DFT results

At the scalar-relativistic ωB97M-V level, the calcium–gold neutral-atom pair in isolation (lowest electronic state found, relative to the separated-atom limit) (remark: not checked against measurements) shows an interaction energy (1.3 Å apart) of 42.51 eV, an interaction energy (1.4 Å apart) of 27.74 eV, an interaction energy (1.5 Å apart) of 18.14 eV, an interaction energy (1.6 Å apart) of 11.65 eV, an interaction energy (1.8 Å apart) of 4.284 eV and an interaction energy (2 Å apart) of 0.772 eV. At the DD-PBE0 on HSE06 geometries level, the O self-interstitial in zinc(II) oxide (charge +1, spin 1/2, about C1 symmetry, nucleus: O with 1 O at 1.32 Å and 2 Zn at 2.07 Å, part of the defect and with the most spin, mean of 2 alike) shows an isotropic ¹⁷O hyperfine coupling a of -37.3 MHz, an axial ¹⁷O hyperfine coupling b (A∥ = a + 2b) of -78.4 MHz, a quadrupole coupling eQVzz/h of ¹⁷O of 15.1 MHz and a net spin on the atom (in its Voronoi cell) of 0.433 electrons.